DFT results

Calculations on Cs2CrBr6 in Fm-3m (+3% uniaxial strain along [110]) with PET-OMat-S (machine-learned potential) yield an E(ε) − E(0) of 0.839 meV/atom and an axial stress under uniaxial loading (tensile positive) of 0.247 GPa.